Calculated properties

K3Na3SnI8 in R-3m
functional: r2SCAN+rVV10
formation energy: -1.36 eV/atom

Pt8In2P in P4/mmm
functional: r²SCAN
formation energy: -0.48 eV/atom

monoclinic Er5S7 in C2/m, No. 12
functional: r²SCAN
formation energy: -2.39 eV/atom

BaRhIn5 in P4/mmm
functional: r²SCAN
formation energy: -0.42 eV/atom